orthorhombic In3Al2N2P3 in #44, (0 1 0)-oriented surface, 3.8 Å thick | HSE06 | computed smallest direct gap: 1.251 eV
tetragonal KGaPo2 in #140, (1 0 1)-oriented surface, 8.2 Å thick | r²SCAN | computed smallest direct gap: 1.481 eV
orthorhombic Si2CGe in #42, (1 1 0)-oriented surface, 8.1 Å thick | PBEsol (remark: doubtful: the gap is so narrow that the bands may be crossed or inverted) | computed smallest direct gap: 0.153 eV
tetragonal MgAg2GeS4 in #82, (1 0 0)-oriented surface, 5.6 Å thick | r2SCAN+rVV10 | computed smallest direct gap: 2.171 eV
LaPtBi in P63mc, (11-20) surface, 4.7 Å film | HSE06 | computed smallest direct gap: 0.659 eV
cubic SrLaAuGe in #216, (1 1 0)-oriented surface, 5.3 Å thick | HSE06 | computed smallest direct gap: 0.982 eV
monoclinic KCl2 in #12, (0 0 1)-oriented surface, 8.8 Å thick | HSE06 | computed smallest direct gap: 4.162 eV
tetragonal Sc2InN3 in #129 | r²SCAN | computed smallest direct gap: 0.648 eV
monoclinic lead sesquioxide (Pb2O3) in #14, (0 0 1)-oriented surface, 10.8 Å thick | r²SCAN | computed smallest direct gap: 1.363 eV
rhombohedral ordered AlAs0.6Sb0.4 in #160, (11-20)-oriented surface, 8.3 Å thick | LDA | computed smallest direct gap: 1.199 eV
rhombohedral ordered Rb0.8K0.2H in #166, (11-20)-oriented surface, 8.3 Å thick | HSE06 | computed smallest direct gap: 3.205 eV
Zn2WO4 in C2/c | HSE06 | computed smallest direct gap: 2.109 eV